[DFT-PBEsol] monoclinic Ge9SnSi2 (Cm): energy relative to the composition-weighted average of Ge3Si and Ge3Sn in their Cm forms = 8.625 meV per atom